Simulation summary

compound, space group, case, functional, remark, electron affinity [eV], expt.
Hg2MgS2Se, I-4m2, "(100) surface, 4.2 Å film", DFT-PBEsol, -, 4.09, -
HgTe, F-43m, "(110) surface, 9.2 Å film", DFT (LDA), -, 4.50, HgTe (F-43m): electron affinity = 5.5 eV
BeZnO2, P3m1, "(11-20) surface, 8.9 Å film", rSCAN, -, 3.39, -
Br2ClCr, -, freestanding sheet, DFT-r2SCAN, -, 4.62, -
monoclinic zirconium titanate (ZrTiO4), P2/c, "(001)-oriented surface, 7.7 Å thick layer", DFT-PBE, -, 3.75, -
(110)-oriented cubic HfO6SiSr2 surface, Fm-3m, 8.2 Å thick layer, HSE06@PBE, -, 3.58, -
(010)-oriented monoclinic Hg3S2Se surface, Cm, 6.3 Å thick layer, DFT-HSE06, -, 4.30, -
(001)-oriented diamond-cubic germanium surface, Fd-3m, 18.7 Å thick hydrogen-passivated film, DFT-HSE06, -, 3.63, -
AlGaO3, -, "(100)-oriented slab, roughly 12 angstroms thick, using the ordered phase's crystallographic axes, outermost aluminum atoms replaced by indium", revPBE, -, 4.08, -
(10-10)-oriented 4H-zinc selenide surface, P6_3mc, 6.9 Å thick layer, DFT-r2SCAN, -, 3.80, ZnSe (F-43m): electron affinity = 4.09 eV (approximate value)
AuBr, -, "Te substituting for Br in a sheet, 5.56% Te", AM05, "doubtful: the cells may differ in a second way, such as a distortion that only some of them made, so their differences needn't come from the stated change", 5.09, -
monoclinic Bi2Sb2SeTe5, C2/m, "freestanding sheet, 1 ML", DFT-HSE06, -, 4.25, -
(110)-oriented tetragonal InN4Sc3 surface, P4/mmm, 6.8 Å thick layer, DFT-PBEsol, -, 2.77, -
monoclinic AgP2SbSe6, C2, "freestanding sheet, 1 ML", PBE+D3(BJ), -, 4.03, -
SnGeBi4S8, C2/m, "sheet, 1 layer", r2SCAN+rVV10, -, 5.26, -
(0001)-oriented hexagonal GdH3O3 surface, -, 9.1 Å thick layer, DFT-PBE, -, 1.94, -